DFT results

[PBEsol] Mo [Im-3m], randomly placed Zn atoms on Mo sites, 3.0 per 100 lattice sites: typical distance from Zn to the nearest Zn = 5.30 Å, typical distance from Zn to the nearest Mo = 2.72 Å, typical distance from Mo to the nearest Mo = 2.68 Å